First-principles data

formula & space group & system & method & remark & formation enthalpy [eV] \\
\hline
BMgPdRh$_2$ & P4/mmm & neutral Pd-on-Rh antisite defect, 30-atom cell, chemical potentials of the pure elements & PBEsol & - & -0.5 \\
Ag$_2$Au$_5$Cu & C2/m & neutral Ag-on-Au antisite defect (next to 8 Au and 4 Cu), 32-atom cell, chemical potentials of the pure elements & BEEF-vdW & doubtful: it includes the strain energy of another functional's geometry & 0.0 \\
MnO$_8$SbSn$_2$ & Cmmm & neutral Sn vacancy, 24-atom cell, chemical potentials of the pure elements & PBEsol & - & 6.6 \\
LaO$_3$Y & P$\bar{6}$m2 & neutral La vacancy, 45-atom cell, chemical potentials of the pure elements & r2SCAN & - & 11.1 \\
Al$_2$CuYZn & I4mm & neutral Zn vacancy, 25-atom cell, chemical potentials of the pure elements & r2SCAN & - & 1.6 \\
Mo$_2$S$_8$TiW & Pmm2 & neutral S vacancy (next to 2 Mo and 1 W), 24-atom cell, chemical potentials of the pure elements & vdW-DF-cx & doubtful: it includes the strain energy of another functional's geometry & 4.0 \\
AsO$_2$Rb & Pbcm & neutral As vacancy, 32-atom cell, chemical potentials of the pure elements & r2SCAN & - & 6.3 \\
MgSnTe$_4$Tl$_2$ & I$\bar{4}$2m & neutral Sn vacancy, 32-atom cell, chemical potentials of the pure elements & HSE06 & - & 2.4 \\
Ta7Nb9 & Pm-3m & neutral Ta vacancy (site 3 of 3), 32-atom cell, Nb-rich & r2SCAN & - & 2.4 \\
AgI & P63mc & neutral I vacancy (site 1 of 2), 32-atom cell, I-rich & r²SCAN+D3(BJ) & - & 3.1 \\
Al$_4$Ir$_3$ & R$\bar{3}$m & neutral Al-on-Ir antisite defect (11-fold site), 28-site supercell, μ_Al at the Al-rich limit & PBEsol & - & -1.0 \\
S$_7$Y$_5$ & C2/m & neutral S self-interstitial, 36-site supercell, μ_S at the S-rich limit & r2SCAN & - & -0.7 \\